Simulation summary

[PBEsol on r2SCAN+rVV10 geometries] M-phase (P21/c) ZrO2 (-111) film with 5 layers of metal ions and vacuum on both sides, each surface carrying 1 added H2O per 44 Å² (remark: not checked against measurements): energy relative to the bulk monoclinic (P21/c) phase and free H2O at 0 K = 168.5 meV per cation